DFT results

PtTiF7 in C2/c was studied in HSE06+D3, where its magnetic moment equals 0.00 μ_B/atom. Within DFT (r2SCAN), Ta3N2 in Cm, #8 is found to have a magnetic moment of 0.00 μ_B/atom. Within DFT (r2SCAN), Na7TaO6 in R3, #146 is found to have a magnetic moment of 0.00 μ_B/atom. FeAlSb in Ima2, #46 was studied in r2SCAN+rVV10, where its magnetic moment equals 0.00 μ_B/atom.